Calculated properties

Calculations on ordered CaIrGa0.5Al1.5 [Cm] with r²SCAN yield a G of 41.1 GPa, a modulus of elasticity in tension of 101 GPa, a ν of 0.23, a D_calc of 6.41 g/cm3, an incompressibility K of 59.4 GPa and a universal anisotropy of 0.81.
Calculations on Bi1 Sn1 Zr6 [Amm2] with r²SCAN yield a G of 43.6 GPa, a modulus of elasticity in tension of 115 GPa, a ν of 0.32, a D_calc of 8.01 g/cm3, an incompressibility K of 103 GPa and a universal anisotropy of 0.51.
Calculations on Bi1 Hf1 Pd6 [P4/mmm] with r²SCAN yield a G of 58.7 GPa, a modulus of elasticity in tension of 157 GPa, a ν of 0.34, a D_calc of 12.9 g/cm3, an incompressibility K of 159 GPa and a universal anisotropy of 0.17.
With r²SCAN, we obtain for N6 W5 [P63/mcm] a G of 242 GPa, a modulus of elasticity in tension of 591 GPa, a ν of 0.22, a D_calc of 14.4 g/cm3, an incompressibility K of 352 GPa and a universal anisotropy of 0.06.
With r²SCAN, we obtain for In3 La1 Sc2 [P4/mmm] a G of 27.1 GPa, a modulus of elasticity in tension of 71.3 GPa, a ν of 0.31, a D_calc of 6.35 g/cm3, an incompressibility K of 63.3 GPa and a universal anisotropy of 5.1.
With r²SCAN, we obtain for V6SnSi [Pm-3] a G of 72.0 GPa, a modulus of elasticity in tension of 191 GPa, a ν of 0.33, a D_calc of 6.75 g/cm3, an incompressibility K of 186 GPa and a universal anisotropy of 0.26.
With r²SCAN, we obtain for Cu9 Mg2 Yb1 [P63/mmc] a G of 48.7 GPa, a modulus of elasticity in tension of 127 GPa, a ν of 0.30, a D_calc of 7.73 g/cm3, an incompressibility K of 108 GPa and a universal anisotropy of 0.06.
With r²SCAN, we obtain for La2Co4Ge3Sb [P4mm] a G of 62.4 GPa, a modulus of elasticity in tension of 155 GPa, a ν of 0.24, a D_calc of 7.79 g/cm3, an incompressibility K of 101 GPa and a universal anisotropy of 0.26.
With r²SCAN, we obtain for Ga1 Pt8 Sr3 [R3m] a G of 36.4 GPa, a modulus of elasticity in tension of 99.2 GPa, a ν of 0.36, a D_calc of 13.5 g/cm3, an incompressibility K of 119 GPa and a universal anisotropy of 1.1.
With r²SCAN, we obtain for Ag1 Ru1 Y4 [F-43m] a G of 18.6 GPa, a modulus of elasticity in tension of 50.6 GPa, a ν of 0.36, a D_calc of 6.09 g/cm3, an incompressibility K of 59.5 GPa and a universal anisotropy of 0.04.
Calculations on I3 Mn2 O5 Sb3 [P-1] with r²SCAN+U+rVV10 yield a G of 10.7 GPa, a modulus of elasticity in tension of 27.4 GPa, a ν of 0.28, a D_calc of 5.19 g/cm3, an incompressibility K of 18.6 GPa and a universal anisotropy of 2.2.
Calculations on Ru4 Sc3 Zr1 [R-3m] with r²SCAN yield a G of 69.7 GPa, a modulus of elasticity in tension of 183 GPa, a ν of 0.31, a D_calc of 7.93 g/cm3, an incompressibility K of 163 GPa and a universal anisotropy of 0.50.
Calculations on Bi1 I1 O4 [Pca21] with r²SCAN+rVV10 yield a G of 37.7 GPa, a modulus of elasticity in tension of 95.3 GPa, a ν of 0.27, a D_calc of 7.52 g/cm3, an incompressibility K of 67.3 GPa and a universal anisotropy of 0.09.
With r²SCAN, we obtain for hexagonal perovskite Ba5Ta4O15 a G of 67.2 GPa, a modulus of elasticity in tension of 171 GPa, a ν of 0.28, a D_calc of 7.94 g/cm3, an incompressibility K of 126 GPa and a universal anisotropy of 0.48.
Calculations on Mg2 Nd1 [Fd-3m] with r²SCAN yield a G of 21.0 GPa, a modulus of elasticity in tension of 53.7 GPa, a ν of 0.28, a D_calc of 3.92 g/cm3, an incompressibility K of 40.5 GPa and a universal anisotropy of 0.58.
Calculations on Ge1 Li2 S4 Zn1 [Pc] with r²SCAN yield a G of 22.3 GPa, a modulus of elasticity in tension of 57.4 GPa, a ν of 0.29, a D_calc of 2.90 g/cm3, an incompressibility K of 45.1 GPa and a universal anisotropy of 0.22. When Ge1 Li2 S4 Zn1 (α, orthorhombic) is measured, the density is 2.922 g/cm³ (calculated from X-ray cell).
With r²SCAN, we obtain for ScIrPdSn [F-43m] a G of 35.5 GPa, a modulus of elasticity in tension of 99.5 GPa, a ν of 0.40, a D_calc of 11.2 g/cm3, an incompressibility K of 166 GPa and a universal anisotropy of 7.3.
Calculations on Ag4 Al1 Mg5 [P4/mmm] with r²SCAN yield a G of 26.0 GPa, a modulus of elasticity in tension of 69.2 GPa, a ν of 0.33, a D_calc of 5.29 g/cm3, an incompressibility K of 67.0 GPa and a universal anisotropy of 6.5.
With r²SCAN, we obtain for Rh4Pt2Sn2B [I4/mmm] a G of 69.7 GPa, a modulus of elasticity in tension of 189 GPa, a ν of 0.35, a D_calc of 13.2 g/cm3, an incompressibility K of 217 GPa and a universal anisotropy of 0.05.
Calculations on Gd3 O1 Zr1 [Pm-3m] with r²SCAN yield a G of 38.1 GPa, a modulus of elasticity in tension of 95.4 GPa, a ν of 0.25, a D_calc of 8.14 g/cm3, an incompressibility K of 64.3 GPa and a universal anisotropy of 0.85.
With r²SCAN+rVV10, we obtain for I3 Tl1 [Pnma] a G of 6.2 GPa, a modulus of elasticity in tension of 16.4 GPa, a ν of 0.33, a D_calc of 6.16 g/cm3, an incompressibility K of 16.0 GPa and a universal anisotropy of 1.1.
Calculations on Ag2 Ca3 [P4/mbm] with r²SCAN yield a G of 13.5 GPa, a modulus of elasticity in tension of 35.9 GPa, a ν of 0.33, a D_calc of 3.87 g/cm3, an incompressibility K of 34.3 GPa and a universal anisotropy of 0.62.
With r²SCAN, we obtain for B2 Nb5 Sn1 [I4/mcm] a G of 119 GPa, a modulus of elasticity in tension of 298 GPa, a ν of 0.25, a D_calc of 8.15 g/cm3, an incompressibility K of 197 GPa and a universal anisotropy of 0.23.
With r²SCAN, we obtain for Au3 S3 Sb1 [R3c] a G of 14.2 GPa, a modulus of elasticity in tension of 37.1 GPa, a ν of 0.31, a D_calc of 8.37 g/cm3, an incompressibility K of 31.4 GPa and a universal anisotropy of 0.49.